Simulation summary

AgCu₂TaSe₄ [#111], (100) surface plane | r2SCAN | surface energy: 0.42 J/m²
D022 TaPt3 [I4/mmm], (116) surface | r2SCAN | surface energy: 2.35 J/m²
GeSb₂PTeI₃ [#160], (0001) surface plane | r2SCAN+rVV10 | surface energy: 0.14 J/m²
FeCoNi₂ [#123], (103) surface plane | r2SCAN | surface energy: 2.36 J/m²
BeInAlSiAs4 [I-4], (211) surface | r2SCAN+rVV10 | surface energy: 1.02 J/m²
Hf₃As₄ [#220], (111) surface plane | r2SCAN (remark: perhaps lowered by a distortion) | surface energy: 0.95 J/m²
Ag2Mg2CdSe4 [R-3m], (10-17) surface | r2SCAN+rVV10 | surface energy: 0.51 J/m²
InPbBi [P63mc], (11-20) surface | r2SCAN+rVV10 | surface energy: 0.46 J/m²
ThS₂ [#129], (201) surface plane, alternative termination | r2SCAN+rVV10 | surface energy: 0.60 J/m²
Hf₃CoRh₂Bi₃ [#119], (101) surface plane, spin-unpolarized | r2SCAN (remark: may be polar) | surface energy: 1.68 J/m²
LiCdBS₃ [#9], (001) surface plane | r2SCAN+rVV10 | surface energy: 0.37 J/m²
Pt2Ga [Fm-3m], (210) surface | r2SCAN | surface energy: 1.49 J/m²
CuB₃P₂S₂ [#115], (201) surface plane | r2SCAN (remark: may be polar) | surface energy: 1.16 J/m²
Fe₅AlB₂ [#140], (102) surface plane | r2SCAN | surface energy: 2.26 J/m²
Ac2O2Te [I4/mmm], (102) surface | r2SCAN+rVV10 | surface energy: 0.91 J/m²
Dy6BiO12 [R-3], (21-31) surface | r2SCAN | surface energy: 0.96 J/m²